Calculated properties

Calculations on SrPbTi₂O₆ (space group No. 225) with PBE yield a mean atomic volume of 12.4 Å³/atom.